Calculated properties

1. Cu3Pt2Rh (#123): r²SCAN magnetization M 0.23 μB/atom
2. HfO8SiSn2 (#119): GGA-PBEsol Debye temperature from elastic constants 439.0 K
3. Cs2AgBr (P4/mmm): DFT-LDA calculated direct gap E_g,dir 1.625 eV
4. CoPtSe4 (#10): r2SCAN+rVV10 V/N 19.1 Å³/atom